{"formula": "PtPd3", "sg": "I4/mmm", "case": "neutral H interstitial, 32-atom cell, Pd-rich", "xc": "r2SCAN", "defect formation energy [eV]": 0.05}
{"formula": "strontium thioaluminate", "sg": "Cccm, orthorhombic", "case": "neutral O interstitial defect, 28-atom supercell, referenced to the pure elements", "xc": "r2SCAN+rVV10", "defect formation energy [eV]": -1.05}